Simulation summary

According to r2SCAN on HSE06 geometries, an aluminum–nitrogen divacancy in Al1 N1 (charge +3, spin 3/2, about Cs symmetry, nucleus: Al with 4 N at 1.87 to 1.89 Å, 1.89 Å from the atom with the most spin, mean of 2 alike, the lower in isotropic coupling's size of 2 such) (remark: a state with opposed spins is lower; the ground state is unsure) has a quadrupole coupling constant CQ(²⁷Al) of 2.98 MHz and a spin density integrated over the atom's Voronoi cell of -0.002 electrons. At the HSE06 hybrid DFT level, a complex of a Ge-for-Al substitution and an Al vacancy in α-Al2O3 (charge +1, spin 3/2, about C3 symmetry, nucleus: Al with 6 O at 1.82 to 2.00 Å, 1.93 Å from the atom with the most spin, mean of 3 alike) (remark: a state with opposed spins is lower; the ground state is unsure) shows a quadrupole coupling constant CQ(²⁷Al) of 3.49 MHz, a quadrupolar asymmetry parameter ηQ of 0.64, a spin density integrated over the atom's Voronoi cell of -0.007 electrons, a l = 0 projected spin population in the atom's PAW sphere of -0.003 electrons, an atomic p spin population ρp (PAW sphere) of -0.004 electrons and an integrated d spin density inside the atomic PAW sphere of -0.001 electrons.